| Crystal | Symmetry | Method | Result |
|---|---|---|---|
| NpCa$_{2}$LiSe$_{4}$ | P2/m | r²SCAN+rVV10 | calculated lowest direct bandgap 0.36 eV; calculated energy gap including spin-orbit interaction 0.06 eV |
| AuPt$_{2}$ | I4/mmm | r²SCAN | NN Pt–Pt separation 2.77 Å; NN Au–Au separation 2.81 Å |
| FeMnLaP$_{2}$ | I-4m2 | r²SCAN | volume per atom 17.4 Å^3/atom |
| CrMgF$_{6}$ | P312 | r²SCAN+U | ⟨μ$_{spin}$(Cr)⟩ including induced moments 2 Bohr magnetons |
| Pa$_{3}$CeK$_{4}$O$_{12}$ | Im-3m | r²SCAN | R(450 nm) 14 %; R(550 nm) 10 %; R(633 nm) 8 %; R(650 nm) 7 % |
| PdIrZr$_{4}$ | Cmmm | r²SCAN | Pd-site V$_{zz}$ -5.91 ×10²¹ V/m²; quadrupole asymmetry parameter for palladium 0.01; magnitude of e²qQ/h at the Pd site 94.3 MHz; maximum palladium nuclear quadrupole resonance (NQR) frequency 28.3 MHz |
| C$_{28}$H$_{22}$Ag$_{2}$Cl$_{2}$O$_{8}$ | P-1 | r²SCAN+rVV10 | bulk modulus 16 GPa |
| PuFePb$_{2}$O$_{8}$ | Cmmm | r²SCAN+U | volume per atom 13.4 Å^3/atom |